Calculations on the neutral arsenic vacancy (next to 3 Al and 1 Ga) in ordered Ga0.25Al0.75P0.25As0.75 (P3m1) (32-atom simulation cell, with respect to the elemental phases) with PET-OMat-S+D3(BJ) (machine-learned potential) yield a formation energy of 3.54 eV.
Calculations on the neutral nickel vacancy (11-fold site) in Ni5As2 (C2/c) (Ni-rich limit, 28-atom supercell) with SevenNet-l3i5 (machine-learned potential) yield a formation energy of 0.13 eV.
With DFT-r2SCAN, we obtain for a neutral phosphorus antisite on the bismuth site in Sc2PBi (R3m) (28-atom simulation cell, with respect to the elemental phases) a formation energy of -0.58 eV.
Calculations on the neutral cadmium vacancy (site 2 of 8) in ordered CdS0.125Se0.125Te0.75 (Cm) (32-atom simulation cell, with respect to the elemental phases) with DFT-r2SCAN yield a formation energy of 3.23 eV.